crystal & symmetry & method & result \\
\hline
orthorhombic As$_{2}$Rb$_{3}$Sc & Ibam, #72 & r²SCAN+rVV10 & m*$_{h}$,∥c 0.48 m_e; m$_{h}$* along a 0.80 m_e; b-axis hole mass m$_{h}$,b 7.2 m_e \\
reidite-type HfO$_{4}$Si & - & r2SCAN & electron DOS mass m$_{de}$ 16 m_e; effective density of states at the conduction band edge at room temperature 1.6e+21 per cm³; ΔE to next CB 0.00 eV; valence-band hole effective mass 2.3 m_e; density of states effective mass of holes 6.0 m_e; effective valence band density of states (300 K) 3.7e+20 per cm³ \\
cubic CMg$_{2}$NSc$_{6}$ & Fm$\bar{3}$m, #225 & r2SCAN & V$_{zz}$ at the Sc nucleus -7.63 ×10²¹ V/m²; quadrupole asymmetry parameter for scandium 0.00; absolute value of eQV_zz/h at the scandium nucleus 40.6 MHz; frequency of the uppermost Sc NQR line 8.69 MHz; V$_{zz}$ at the Mg nucleus 0.00 ×10²¹ V/m²; V$_{zz}$ at the C nucleus 0.00 ×10²¹ V/m² \\
C11H8CdClN3S & P-1 & r²SCAN+rVV10 & second-order elastic constant C$_{11}$ 16.1 GPa; second-order elastic constant C$_{12}$ 13.6 GPa; second-order elastic constant C$_{13}$ 7.7 GPa; second-order elastic constant C$_{22}$ 39.6 GPa; second-order elastic constant C$_{23}$ 13.6 GPa; second-order elastic constant C$_{33}$ 42.9 GPa \\
hexagonal Ga$_{3}$HfSc$_{5}$ & P6$_{3}$/mcm, #193 & r2SCAN & ⟨q$_{Bader}$⟩(Sc) 1.25 e; ⟨q$_{Bader}$⟩(Hf) 0.50 e; ⟨q$_{Bader}$⟩(Ga) -2.25 e \\
Mg(BF4)2 & C2/m & r²SCAN+rVV10 & electron DOS mass m$_{de}$ 0.63 m_e; effective density of states at the conduction band edge at room temperature 1.3e+19 per cm³; ΔE to next CB 4.01 eV; valence-band hole effective mass 15 m_e; density of states effective mass of holes 12 m_e; effective valence band density of states (300 K) 1.1e+21 per cm³ \\
tetragonal Pd$_{12}$Ti$_{3}$Zn & P4/mmm, #123 & r2SCAN & absorptive part of the interband relative permittivity at 0.5 eV 34; absorptive part of the interband relative permittivity at 0.75 eV 16; absorptive part of the interband relative permittivity at 1 eV 25; absorptive part of the interband relative permittivity at 1.25 eV 38; absorptive part of the interband relative permittivity at 1.5 eV 50; absorptive part of the interband relative permittivity at 2 eV 43 \\
Ba2Mg9In3 & C2/c & r2SCAN & Fermi-level density of states 0.32 per eV per atom \\
Ba2SnS4 & Ama2 & r²SCAN+rVV10 shifted to the HSE06 gap & direct absorption onset at α = 1 μm⁻¹ 3.61 eV; computed excess of the optical onset over the energy gap 0.05 eV; direct absorption onset at α = 10 μm⁻¹ 3.85 eV; 589 nm absorption coefficient due to k-conserving transitions 0.00 per μm; ideal solar cell efficiency for a 0.5 μm thick absorber with direct absorption only 0.9 % \\
In5S5Cl & P21/m & r2SCAN & bulk modulus divided by modulus of rigidity 1.94; v$_{l}$ 3.65 km/s; transverse speed of sound 2.02 km/s; mean sound velocity v$_{m}$ 2.25 km/s; Debye characteristic temperature 230 K; minimal lattice thermal conductivity (k$_{min}$) 0.51 W m⁻¹ K⁻¹ \\
Sr2Sn3Ge & Imm2 & r2SCAN & Fermi-level density of states 0.35 per eV per atom \\
tetragonal Sr$_{5}$Zn$_{3}$ & P4/mmm, #123 & r2SCAN & lightness in the CIE L*a*b* color space 84; color coordinate a* 0.00; color parameter b* 9; C* (CIELAB color) 9 \\